{"formula": "a-In-Ga-O (cation ratio In:Ga = 1:1)", "case": "Ga atom (bonded to 4 O; 3.02 Å from the defect) at interstitial H (charge -1; as H on metal; nearest metals Ga at 1.6 Å, In at 1.9 Å, Ga at 2.7 Å, In at 2.9 Å and Ga at 3.0 Å)", "xc": "r²SCAN", "remark": "not checked against measurements; a learned potential made the glass; usually not the lowest form at this charge; without the cell's charged background, about 0.2 eV higher per unit of positive charge; with the core hole its sign may differ", "initial-state Ga 1s binding energy relative to the average for gallium in the defect-free film [eV]": 0.02, "ΔEB(Ga 1s, initial state) with respect to the same site in the defect-free cell [eV]": 0.05}